dissociation of adsorbed SiHOC(CH3)(CHC(CH3)(O)) into acac* and SiH* on Ir(100), acac: acetylacetonate; harmonic transition-state theory on r²SCAN+rVV10//rev-vdW-DF2 (remark: the same calculation in rev-vdW-DF2 missed its lab check on barriers); log10 k_f(200 °C) in s⁻¹ 9.6; log10 k_f(300 °C) in s⁻¹ 10.2; log10 k_f(400 °C) in s⁻¹ 10.6; log10 k_b (s⁻¹ per site, unit coverages) at 300 °C 4.1